Compound  Symmetry  System  Method  Remark  ²⁹Si Fermi contact term [MHz]  ²⁹Si dipolar hyperfine coupling T (A∥ = a_iso + 2T) [MHz]
4H-SiC  P63mc  B on C's site next to F on C's site, 4H polytype, charge +1, spin 1/2, on the quasi-cubic site of C and the quasi-cubic site of C, about C1 symmetry, nucleus: Si with 3 C at 1.84 to 1.86 Å, with the most spin  r2SCAN on HSE06 geometries  this charge is never the stable one; the isotropic part lacks core polarization  -215  -44.9
Si  -  point defect Ir_i, charge 0, spin 1/2, about Cs symmetry, nucleus: Si with 1 Ir at 2.33 Å and 4 Si at 2.33 to 2.60 Å, with the most spin  DD-PBE0 on HSE06 geometries  the isotropic part lacks core polarization  -18.0  -21.2
α-quartz SiO2  -  N_O–Sn_Si center, charge 0, spin 1/2, about C1 symmetry, nucleus: Si with 3 O at 1.60 to 1.62 Å and 1 N at 1.71 Å, 1.71 Å from the atom with the most spin  HSE06  the isotropic part lacks core polarization  37.8  0.74
beta-Si3N4  P63/m  Va_Si–O_i center, charge -3, spin 1/2, about Cs symmetry, nucleus: Si with 4 N at 1.62 to 1.79 Å, 4.82 Å from the atom with the most spin  DD-PBE0 on HSE06 geometries  the isotropic part lacks core polarization  -2.37  -0.28
orthorhombic Si2N2O  Cmc21  O_N–Va_N center, charge +1, spin 1/2, about C1 symmetry, nucleus: Si with 1 O at 1.62 Å and 2 N at 1.71 to 1.73 Å, 3.31 Å from the atom with the most spin  PBEsol on HSE06 geometries  this charge is never the stable one; the isotropic part lacks core polarization  -234  -16.9